First-principles data

1. V₂Fe₃Ni₄ [C2/m]: SevenNet-l3i5 (machine-learned potential) volume 11.5 Å³/atom
2. Al₂B₂P₃As [P3m1]: PET-MAD-S 1.6 (machine-learned potential) volume 16.4 Å³/atom
3. CsNaCd₂Sb₂ [P3̄m1], uniaxially strained by -3% along [11̄00]: PET-MAD-S 1.6 (machine-learned potential) volume 32.3 Å³/atom
4. RbCrS2O8 [P-3]: CHGNet 0.3.0 (machine-learned potential) volume 14.8 Å³/atom
5. Sr₂LaTaO₆ [R3̄]: HSE06 volume 15.2 Å³/atom
6. CsScSSe [R3m]: HSE06 volume 27.5 Å³/atom
7. CdGeBi₂ [I4̄2d]: r2SCAN volume 34.8 Å³/atom
8. H₂GaCl₅ [P1]: SevenNet-l3i5+D3(BJ) (machine-learned potential) volume 23.9 Å³/atom